Simulation summary

Task: estimate the HSE06 hybrid DFT result for V_In× (site 2 of 3) in In₃Al₂N₃P₂ (space group Cm, monoclinic) (30-atom supercell).
Answer: calculated largest eigenvalue gap in the neighborhood of the Fermi level 1.225 eV and calculated HOMO-LUMO gap 0.000 eV

Task: estimate the DFT (PBEsol) result for RbLi₂YCl₆ (space group R-3, rhombohedral) (remark: without LO-TO splitting).
Answer: highest optical phonon frequency at Γ 323 cm-1

Task: estimate the HSE06 hybrid DFT result for Ni₃PdAu₃In₂ (space group Cm, monoclinic).
Answer: near-Fermi-level density of states (DOS, window half-width ≈ 0.4 eV) 0.336 states/eV per atom and energy of mixing ΔE_mix (reference states: Pd₄Au₃In₂ and Ni₄Au₃In₂, both in space group C2/m) 19.59 meV per atom

Q: What does r2SCAN+rVV10 give for Sc_Fe in epsilon-iron monosilicide (substituted fraction x = 1/32) (remark: doubtful: the moment doesn't fit the electron count, so bands are partly filled on this k-mesh)?
A: The total spin magnetic moment of the cell is 28.5 μ_B and the largest on-site spin moment is 1.858 μ_B.

Task: estimate the rVV10 result for PdNb₂Te₄Se₂ (space group Cm, monoclinic).
Answer: mean atomic volume 26 Å^3/atom

Task: estimate the AM05 result for V_S× (6-fold site) in La₆YS₈ (space group I4/mmm, tetragonal) (30-atom supercell).
Answer: near-Fermi-level density of states (DOS, window half-width ≈ 0.4 eV) 0.457 states/eV per atom

Q: What does HSE06 hybrid DFT give for the (100) surface of Ru5Rh (space group C2/m) (14.1 Å film) (remark: doubtful: it includes the strain energy of another functional's geometry)?
A: The surface formation energy is 3.3 J m⁻².

Q: What does MACE-MPA-0 (machine-learned potential) give for the (001) Fe₂Al₃ surface (space group I4/mmm, tetragonal) (slab thickness = 21.4 Å)?
A: The surface formation energy is 1.1 J m⁻².